Calculated properties

SevenNet-l3i5 (machine-learned potential) gives Ag2BeSiTe4 in I-4 a second-order elastic constant C44 of 18.28 GPa, a Voigt-Reuss-Hill Poisson ratio ν_VRH of 0.351, a speed of sound (longitudinal, polycrystalline) of 3.359 km s⁻¹, a polycrystalline transverse sound velocity of 1.609 km s⁻¹ and a Debye temperature from elastic constants of 175.4 K.